First-principles data

r²SCAN predicts that Ge1 Y1 Zr1 (space group I4/mmm) has a mass per unit volume of 6.09 g cm⁻³, a decomposition energy (negative if stable) of 27 meV per atom, a cohesive energy of 5.35 eV per atom and a DOS at the Fermi level of 0.87 per eV per atom.
r2SCAN+rVV10 gives La4 S3 Te1 (space group P63/mmc) a mass per unit volume of 5.93 g cm⁻³, a decomposition energy (negative if stable) of 12 meV per atom, a cohesive energy of 5.88 eV per atom and a DOS at the Fermi level of 0.35 per eV per atom.
r²SCAN gives B1 N1 Ni1 Sc1 (space group P4/nmm) a mass per unit volume of 5.32 g cm⁻³, a decomposition energy (negative if stable) of 23 meV per atom, a cohesive energy of 6.14 eV per atom and a DOS at the Fermi level of 0.36 per eV per atom.
Experiment gives Al2Te3 (defect wurtzite) a density of 4.5 g/cm³. Experiment gives Al2Te3 (phase not stated) a cohesive energy of 3.36 eV per atom (heats of formation). r²SCAN gives Al2Te3 (space group Cc) a mass per unit volume of 4.43 g cm⁻³, a decomposition energy (negative if stable) of 15 meV per atom and a cohesive energy of 3.34 eV per atom.